Task: estimate the r2SCAN-L result for Pd₃PtSn₈ [Pm3̄m].
Answer: energy of mixing from PtSn2 and PdSn2 in the Fm-3m structure 3.044 meV/atom